DFT results

We ran r2SCAN ΔSCF on r2SCAN+rVV10 geometries on a C atom (bonded to 2 H, C and Si) of intact adsorbed (3-aminopropyl)triethoxysilane on amorphous SiO₂ with 4.1 F atoms/nm² (coverage 0.69 per nm²) (remark: not checked against measurements; one small patch, and a learned potential made the glass; the surface is metastable, as it has a lower form) and found that its core-level C 1s binding-energy shift (relative to C bonded to 2 H, C and Si in gaseous APTES) is 0.40 eV, its initial-state part of the C 1s shift (relative to C bonded to 2 H, C and Si in gaseous APTES) is 1.20 eV and its final-state (screening) part of the C 1s shift (relative to C bonded to 2 H, C and Si in gaseous APTES) is -0.80 eV.